Simulation summary

We ran HSE06 on Mg2GaN (R-3m) and found that its lowest q = 0 optical phonon frequency ν_opt (minus sign if imaginary) is 46.52 1/cm.